NiFe (C2)
functional: r²SCAN
near-Fermi-level density of states (DOS, window half-width ≈ 0.4 eV): 0.655 states/eV per atom
spin polarization ratio near the Fermi energy: -59.23 %
largest on-site spin moment: 3.000 μ_B
measured: Fe0.5Ni0.5 (alloy, Fm-3m): ordered moment = 2.6 μB (for Fe, neutron diffraction and magnetometry)